With HSE06 hybrid DFT, we obtain for interstitial O (O$_{i}$) in bixbyite indium(III) oxide in Ia$\bar{3}$ (charge +1, spin 1/2, about C1 symmetry, nucleus: In with 6 O at 2.16 to 2.23 Å, 4.69 Å from the atom with the most spin) a ¹¹⁵In nuclear quadrupole coupling constant of 149 MHz, an EFG asymmetry parameter η of 0.30 and a spin density integrated over the atom's Voronoi cell of 0.000 electrons.

Calculations on antisite Zn on the In sublattice (ZnIn) in IGZO in P2/m (Ga and Zn ordered in rows, charge 0, spin 1/2, on the In site with 6 O at a mean 2.19 Å, about C2h symmetry, nucleus: In with 6 O at 2.16 to 2.23 Å, 2.18 Å from the atom with the most spin, mean of 2 alike) with HSE06 hybrid DFT yield a ¹¹⁵In nuclear quadrupole coupling constant of 187 MHz, an EFG asymmetry parameter η of 0.57, a spin density integrated over the atom's Voronoi cell of -0.004 electrons, a s contribution to the site's PAW-sphere spin magnetisation of -0.003 electrons, a local p-channel spin population (PAW-sphere projection) of -0.002 electrons and a d-orbital spin population in the atom's PAW sphere of -0.001 electrons.